DFT-PBEsol gives the F adatom on the (100) surface of Cu (No. 225) (unreconstructed, with the step along [011], on the vicinal (9 -1 1) surface with terraces 11.4 Å wide, one F per 7.6 Å of step, with F at the step, bonded to 2 Cu of the step's edge) (remark: not checked against measurements) a ΔE vs. lowest-energy terrace site of -0.31 eV.